Calculated properties

r2SCAN meta-GGA run on Ba₅Ir₆O₁₈ (Im3̄) finished: calculated density = 8.38 g cm⁻³, signed distance to the hull of all other phases (positive above) = 140 meV/atom, atomisation energy per atom = 5.16 eV/atom, DOS(EF) = 0.25 per eV per atom
r2SCAN meta-GGA run on Zr2AgCd (P4mm) finished: mean atomic volume = 21.1 Å^3/atom
r²SCAN+rVV10, from the optical spectrum run on Zr5Sn4 (P63/mcm) finished: plasma frequency of the Drude term = 2.88 eV
r2SCAN meta-GGA run on CaSnN₂ (100) (Pna2₁) finished: surface energy σ = 1.26 J m-2
Boltzmann equation in r²SCAN run on Cu₃In₂GaTe₆ (C2) finished: maximum-to-minimum directional phonon thermal conductivity ratio at room temperature from the r²SCAN functional = 1.08, lowest directional κL at room temperature (r2SCAN) = 6.39 W/m·K, average frequency-normalised phonon broadening at room temperature at the r2SCAN level = 1.3 %, lattice thermal conductivity (κxx + κyy + κzz)/3 at room temperature (r2SCAN, BTE) = 6.57 W/m·K
r2SCAN meta-GGA run on MoGeSi (P3212) finished: frequency shift per unit pressure of the highest Gamma-point phonon = 2.66 cm⁻¹ per GPa, mode Grüneisen parameter of the highest-frequency zone-center phonon = 1.47, pressure coefficient of the highest-frequency Raman mode = 2.66 cm⁻¹ per GPa, smallest zone-centre mode Grüneisen parameter γi (ω > 50 cm⁻¹) = 0.88, bulk modulus from hydrostatic compression = 197 GPa, frequency of the highest optical mode at q = 0 neglecting LO–TO splitting = 356 1/cm
r2SCAN meta-GGA run on Ti3MoNi (R3m) finished: plasma frequency anisotropy ωp,mid/ωp,max along the principal axes = 1, solar absorptivity of a planar surface = 36 %, light transmittance τv of a layer of thickness 10 nm under daylight illumination = 15 %, −ε1/ε2 at 633 nm = 0.11, reflectivity R(λ = 633 nm) = 63 %, reflectance contrast between polarisations at 633 nm = 1 points
DD-r²SCANH with spin-orbit coupling run on Mg₂ZnSe₂S (Cmc2₁) finished: calculated Eg = 4.34 eV
DFT (PBEsol) run on HfTiAl (112̄0) (P6₃/mmc) finished: surface energy σ = 1.94 J m-2
PBE0 run on CaNb₂O₄ (Pbcm) finished: E_f = -2.80 eV/atom
r2SCAN meta-GGA run on ScTi4N5 (C2/m) finished: ρph(300 K) along the best-conducting direction (r2SCAN) = 21.62 μΩ·cm, resistivity ratio of the least conductive to the most conductive direction at the r2SCAN level = 1.66, phonon contribution to the resistivity at 77 K (Ziman formula, r2SCAN meta-GGA) = 2.05 μΩ·cm, phonon-limited temperature coefficient of resistivity α (r2SCAN, 300 K) = 0.439 % per K, Drude mean free time of electrons at room temperature from the r2SCAN functional = 6.5 fs, plasma energy ħω_p (r2SCAN) = 5.28 eV
r²SCAN+rVV10 run on Ti₂InN MAX phase finished: calculated Eg = 0.00 eV; vs experimental value: band gap 0 eV (Cr2AlC type, a metal, no gap)
r2SCAN meta-GGA run on CaMn₂P₂ (P3̄m1) (remark: without scattering by spins) finished: r2SCAN phonon thermal conductivity in the a direction at room temperature from Boltzmann transport theory = 10.79 W/m·K, κL along b at room temperature (r2SCAN, phonon BTE) = 10.79 W/m·K, κph ∥ c (300 K, BTE, r2SCAN) = 9.42 W/m·K, mean κ_lat at room temperature with no phonon–isotope scattering (r2SCAN phonon BTE) = 10.39 W/m·K, phonon thermal conductivity κph in the direction where it is highest, from the Boltzmann equation with r2SCAN at room temperature = 10.79 W/m·K
a learned potential, Reuss's bound at 300 K, on a structure that the potential relaxed and DFT didn't run on Ba₂MgIrO₆ (Fm3̄m) finished: Reuss-averaged bulk modulus BR at room temperature (ML potential) = 131.3 GPa
r2SCAN meta-GGA run on Sr₂MnSbO₆ (I4/m) finished: mean atomic volume = 12.5 Å^3/atom
r²SCAN+rVV10 run on Pd₈Te (I4/mmm) finished: elastic shear modulus = 33 GPa, Young's modulus (Y) = 94 GPa
r2SCAN meta-GGA run on MnCu₄In (P6₃mc) finished: mean atomic volume = 13.7 Å^3/atom
r2SCAN meta-GGA run on Ti₃C₂As (101̄1) (P6₃/mmc) finished: surface energy σ = 1.91 J m-2
r2SCAN meta-GGA run on TiNb₄C₄ (I4/m) (remark: the magnetic order is undecided) finished: magnetization M = 0.00 μB/atom
r2SCAN meta-GGA run on AgCuZnSiTe4 (I-4), (101) surface finished: surface energy σ = 0.35 J m-2
DFT (PBEsol) run on La₂CdGe₃ (Pnma) finished: mean atomic volume = 24.2 Å^3/atom
r²SCAN+rVV10 run on Hg3BeTe4 (I-42m), temperature: 300 finished: κph ∥ c (300 K, BTE, r2SCAN) = 0.57 W/m·K
r2SCAN meta-GGA run on CuPdSbS₃ (P2₁2₁2₁), temperature: 600, carriers: holes, doping: 19 finished: AMSET p-type PF_best/PF_worst at 600 K and the optimal doping for the best axis = 1.2, peak p-type ZT at 600 K with an assumed lattice thermal conductivity = 0.66, deformation potential E_def of the valence band = 2.2 eV, high-frequency dielectric constant used as input to AMSET = 17.3
r2SCAN meta-GGA run on ZrFe₃ (310) (Pm3̄m) finished: surface energy σ = 1.63 J m-2